Calculated properties

[optB88-vdW//r²SCAN+rVV10] pristine Cu(110), HfCl4 adsorbed on a full inhibitor layer of aniline (bound by aniline → C6H6N* + ½ H2; 3.7 per nm²), less one molecule per cell,, in-plane cell area 1.08 nm² (remark: not checked against measurements): adsorption energy for molecular (undissociated) adsorption, negative if favorable = -2.17 eV
[r²SCAN+rVV10] bare TiN(100) surface, reaction LaCp3 → C15H14La* + H* (by C-H scission, with the H going to the surface's N; LaCp3 = tris(cyclopentadienyl)lanthanum), in-plane cell area 1.16 nm²: bond distance of the new H-N bond in the final state = 1.05 Å
[r²SCAN+rVV10] m-ZrO₂(-111) hydroxylated with 4.5 bridging OH nm⁻², tetrakis(dimethylamido)zirconium adsorbed on a full inhibitor layer of aniline (bound by aniline + OH* → C6H6N* + H2O; 2.3 per nm²), less one molecule per cell,, in-plane cell area 1.33 nm² (remark: not checked against measurements): adsorption energy for molecular (undissociated) adsorption, negative if favorable = -2.15 eV
[transition-state theory on rev-vdW-DF2//r²SCAN+rVV10] a-SiO₂ (4.1 OH/nm²), reaction [C4H12NSi]* + Mo(MeCp)(CO)2(NO) → [C4H12NSi]Mo(MeCp)(CO)(NO)* + CO (Mo(MeCp)(CO)2(NO) = dicarbonyl(methylcyclopentadienyl)(nitrosyl)molybdenum) at a full inhibitor layer of bis(dimethylamino)dimethylsilane (bound by SiMe2(NMe2)2 + H* → SiC4H12N* + C2H7N; 2.1 per nm²), 1.45 nm² supercell, gas pressure 10 Pa (remark: not checked against measurements; an unconfirmed saddle; one patch of a glass that a learned potential made; the slab has a lower form; with estimated vibrations): log10 of the surface reaction rate constant relative to the adsorbed state, k in s⁻¹, T = 250 °C = -4.8